Crystal  Symmetry  Method  Atomic volume [Å³ per atom]
BaMnO$_2$  Cmce  r²SCAN+U  16.7